We ran r²SCAN+rVV10 on MoCl5 adsorbed on β-Si3N4(0001) with 6.0 NH2 and 6.0 NH per nm² (coverage 0.67 per nm², intact) (remark: the gap nearly closes, so it's sensitive to the cell and method) and found that its shortest bond from adsorbate Mo to surface N is 2.35 Å, its shortest hydrogen bond (N-H···Cl, from the surface's H to the acceptor) is 2.37 Å and its largest change in Mo-Cl bond length on adsorption is 0.145 Å.
When MoCp adsorbed on Mo/N-terminated β-Mo2N(001) is calculated with rev-vdW-DF2, the shortest bond from adsorbate Mo to surface N is 1.95 Å, the shortest bond from adsorbate Mo to surface Mo is 2.79 Å, the longest Mo-C bond length within the adsorbate is 2.38 Å and the longest C-C bond length within the adsorbate is 1.43 Å.